Simulation summary

- Ta₃Co₂Pd₂ (I4/mmm, #139), (1 0 7)-oriented surface: r²SCAN E_vac − EF 4.54 eV
- Fe2TaGe (Fm-3m): r²SCAN bulk modulus K 194 GPa
- Ba₃SnTe₄ (R3m, #160), H in an interstitial position: r²SCAN, against HSE06's band edges formation energy of H_i⁺ at the VBM 0.89 eV
- Sn3GeSe4 (Pmc21): r²SCAN+rVV10 calculated energy band gap 0.89 eV
- In₂AlAs₃ (Cc, #9): DD-RSH-CAM with spin-orbit coupling calculated energy band gap 1.27 eV
- FeSb₂Se₄ (C2/m, #12): r²SCAN+rVV10 calculated minimum direct band gap 0.72 eV
- Mn₈Ge (I4/mmm, #139): r²SCAN theoretical density 6.60 g/cc, energy above the convex hull of competing phases 31 meV per atom, atomisation energy per atom 3.34 eV/atom, density of states at the Fermi level 0.56 per eV per atom
- Ti₂AsTe (P6̄m2, #187), (101̄0)-oriented surface: r²SCAN surface energy per unit area 0.88 J/m²
- LiCu2TaS4 (P-42m), (001) surface, against: water: r²SCAN+rVV10 ionisation potential from a semi-local functional 3.90 eV, CBM depth below vacuum (semi-local functional) 1.87 eV
- RuInGa₂ (P4₂/mnm, #136): r²SCAN+rVV10 volume 18.7 Å³/atom
- In₃Te₂ (R3̄m, #166): r²SCAN+rVV10 E_f -0.31 eV/atom
- BiIn(BO₃)₂ (R3̄, #148), Be incorporated on the B sublattice: the study of a defect (r²SCAN, against HSE06's band edges) defect formation energy at mid-gap under the most favorable growth conditions 0.28 eV
- Tl2HgCdInTa3O14 (P-1): r²SCAN electronic contribution to the dielectric constant from r2SCAN 5.88
- Y₃Ge₅ (P6̄2c, #190): r²SCAN theoretical density 6.09 g/cc, atomisation energy per atom 4.74 eV/atom, density of states at the Fermi level 0.222 per eV per atom
- cubic Na₂MoO₄: r²SCAN+rVV10 shear modulus 36 GPa, tensile modulus 90 GPa
- Lu₂InSi₂ (P4/mbm, #127), (2 1 0)-oriented surface: r²SCAN E_vac − EF 4.08 eV
- Zr₂AuN (Cmcm, #63), (0 1 0)-oriented surface: r²SCAN (remark: on (010), O next to Zr, H to Au and Zr) energy barrier for H₂O dissociation from the molecularly adsorbed state (r²SCAN) 0.48 eV, transition-state energy ETS for dissociative adsorption of H₂O (r²SCAN) -0.19 eV, dissociative chemisorption energy of H₂O with fragments on neighbouring sites at the r²SCAN level -1.88 eV
- CaGa2O4 (Pna21): r²SCAN bulk modulus K 88 GPa
- Ge-III, (2 0 1)-oriented surface: r²SCAN (remark: may be polar) surface energy per unit area 0.89 J/m²; vs experiment: Ge (Fd-3m): surface energy 1.06 J/m² ({111} implied)
- Co₃Pt₅ (Cmmm, #65), (2 2 1)-oriented surface: RPBE (remark: on (221), next to Co and Pt) DFT-RPBE energy of side-by-side O₂ dissociation products -2.61 eV
- HfTaCo₃Ga (Cmc2₁, #36): r²SCAN bulk modulus K 167 GPa
- Ta₂Pb (P4/nmm, #129): r²SCAN theoretical density 13.98 g/cc, atomisation energy per atom 6.02 eV/atom, density of states at the Fermi level 0.848 per eV per atom
- CaY₂Sb₃ (Immm, #71): r²SCAN bulk modulus K 54 GPa
- Fe₃Pt (Pm3̄n, #223), (2 1 0)-oriented surface: r²SCAN E_vac − EF 4.50 eV
- cuprite Cu₂O: DD-r²SCANH with spin-orbit coupling calculated energy band gap 1.73 eV; vs experiment: band gap 2.2 eV (cuprite)
- NaNbN₂ (P2₁/c, #14): HSE06 calculated minimum direct band gap 2.91 eV, calculated electronic band gap Eg with SOC included 2.52 eV
- chalcopyrite CuInSe2 (I-42d): r²SCAN+rVV10 elongation of the Wulff shape 1.18, Wulff shape flatness 1, percentage of total facet area from the dominant form in the equilibrium morphology 42 %, mean surface energy of the equilibrium morphology 0.57 J/m², formation energy at a particle size of 5 nm -0.425 eV/atom, particle sphericity from the Wulff construction 0.93
- Ni4VW3O16 (P2), neutral O vacancy: r²SCAN vacancy-induced change in total magnetic moment 0.44 μ_B
- Ru₂AlB₂ (Cmmm, #65), neutral missing B atom: r²SCAN vacancy-induced change in total magnetic moment 0.00 μ_B
- Ba₂₄AuIn₁₆P₃₁ (P1, #1), carriers: holes: HSE06 (remark: or more) non-SOC HSE06 hole mass in the direction of largest mass 50 m0
- Rb₃Ga₂AlTe₆ (C2/c, #15): HSE06 calculated minimum direct band gap 2.48 eV
- B₇AsP₆ (R3m, #160): r²SCAN theoretical density 3.34 g/cc, energy above the convex hull of competing phases 17 meV per atom, atomisation energy per atom 5.17 eV/atom